Calculated properties

At the PBE level, a neutral Si vacancy in ε-FeSi in P213 (32-atom cell) shows a net μ_spin per cell of 3.988 μ_B and a largest atomic spin magnetic moment of 1.103 μ_B.